First-principles data

formula	space group	functional	remark	net magnetic moment μ [μ_B/atom]
Cu8BeAl7O16	R-3m	B3LYP	the magnetic order is undecided	0.0
CaY2O4	Fd-3m, no. 227	HSEsol	-	0.0
CrTi2O5	Cmcm, no. 63	r2SCAN+U	-	0.0
La2GeS	R-3m, no. 166	DFT (r2SCAN)	-	0.0
Ti5Ga3	P63/mcm	DFT (r2SCAN)	-	0.2
ordered Mg0.8Zn0.2O	C2/m, no. 12	DFT (r2SCAN)	-	0.0
Sr2AgZn7	P-4m2	r2SCAN+rVV10	-	0.0
GeSi2As3	Cm, no. 8	r2SCAN+D4	-	0.0
PbTi2SnO6	P4mm, no. 99	DFT (r2SCAN)	-	0.0
YMnSi2	Cmcm, no. 63	r2SCAN+rVV10	the magnetic order is undecided	0.0
IrAsSe	P213	DFT (r2SCAN)	-	0.0
Mg6NiO8	Cmmm, no. 65	DFT (r2SCAN)	-	0.0